Computed values

## neutral Mn atom interacting with a neutral As atom in vacuum, lowest electronic state found, relative to the separate atoms
scalar-relativistic r2SCAN results
remark: not checked against measurements
pair interaction energy at an interatomic distance of 0.25 Å: 8701.3 eV
pair interaction energy at an interatomic distance of 0.3 Å: 5669.7 eV
pair interaction energy at an interatomic distance of 0.35 Å: 3909.7 eV
pair interaction energy at an interatomic distance of 0.4 Å: 2654.4 eV
pair interaction energy at an interatomic distance of 0.45 Å: 1838.3 eV
pair interaction energy at an interatomic distance of 0.5 Å: 1312.7 eV